Calculated properties

Calculations on a neutral aluminum vacancy (next to 6 Al, 3 Mo and 3 Nb) in AlC2MoNb2 (P3m1) (48-atom host supercell) with HSE06 yield a density of states within about 0.4 eV of the Fermi energy of 0.309 states/eV per atom.